DFT results

## hexagonal moly disilicide, Ni_{i} defect
DD-RSH-CAM results
nearest-neighbor Ni-Si distance (charge state 0): 2.03 Å